Calculated properties

According to transition-state theory on rev-vdW-DF2//r2SCAN+rVV10, the reaction Mo(PhEt)2 → MoC8H10(H)* + C8H10* (addition of the surface's O-H to its PhEt ligand and its Mo, with what it took from the surface in brackets, in which further bonds part too; Mo(PhEt)2 = bis(ethylbenzene)molybdenum) on TiN(111) surface with a full O monolayer at bulk-continuation N sites, one in three O present as O-H (1.62 nm² slab cell, gas phase at 10 Pa) (remark: this method missed its lab check on sticking probabilities) has a Arrhenius activation energy of the reaction from the adsorbed state (250 °C) of 1.90 eV, a log10 of the rate constant of the reaction from the adsorbed state in s⁻¹ (250 °C) of -4.9, a log10 of the reverse rate constant in s⁻¹ (250 °C) of -6.1 and a log10 of the reaction probability per collision (250 °C) of -13.2.

At the transition-state theory on rev-vdW-DF2//r2SCAN+rVV10 level, the reaction O-H* + Ru(EtCp)2 → O-Ru(EtCp)* + EtCpH (Ru(EtCp)2 = bis(ethylcyclopentadienyl)ruthenium) at a full inhibitor layer of (dimethylamino)trimethylsilane (bound by SiMe3(NMe2) + H* → SiC3H9* + C2H7N; 3.1 per nm²), less one molecule per cell, on OH-covered m-HfO2(-111) (terminal hydroxyls: 2.3 nm⁻², bridging hydroxyls: 2.3 nm⁻²) (1.31 nm² slab cell, gas phase at 10 Pa) (remark: not checked against measurements; the reference layer relaxed to a lower form; with estimated vibrations) shows a Arrhenius activation energy of the reaction from the adsorbed state (250 °C) of 2.10 eV, a log10 of the rate constant of the reaction from the adsorbed state in s⁻¹ (250 °C) of -7.1 and a log10 of the reaction probability per collision (250 °C) of -24.3.

According to transition-state theory on r2SCAN+rVV10, the reaction O-H* + SiHCl3 → O-SiHCl2* + HCl on amorphous SiO2 with 4.1 OH/nm² (1.45 nm² slab cell, gas phase at 10 Pa) (remark: this method missed its lab check on sticking probabilities; a lower path may exist; one patch of a glass that a learned potential made; the adsorbed and transition states count from slightly different forms of the surface; the reference surface relaxed to a lower form; the slab has a lower form) has a Arrhenius activation energy of the reaction from the adsorbed state (250 °C) of 0.80 eV and a log10 of the prefactor of the reaction from the adsorbed state in s⁻¹ (250 °C) of 11.0.

At the transition-state theory on optB88-vdW//r2SCAN+rVV10 level, the reaction [C4H9S]* + Si(NCO)4 → NCO* + [C4H9S]Si(NCO)3 at a full inhibitor layer of butanethiol (bound by BuSH → C4H9S* + ½ H2; 6.1 per nm²), less one molecule per cell, on bare Cu(111) (1.48 nm² cell, gas at 10 Pa) (remark: not checked against measurements; with estimated vibrations) shows a Arrhenius activation energy of the reaction from the adsorbed state (250 °C) of 2.09 eV, a log10 of the rate constant of the reaction from the adsorbed state in s⁻¹ (250 °C) of -8.4, a log10 of the reverse rate constant in s⁻¹ (250 °C) of 0.1, a Arrhenius activation energy of desorption of the gaseous product (250 °C) of 1.13 eV, a log10 of the rate constant of desorption of the gaseous product in s⁻¹ (250 °C) of 9.1 and a log10 of the reaction probability per collision (250 °C) of -18.1.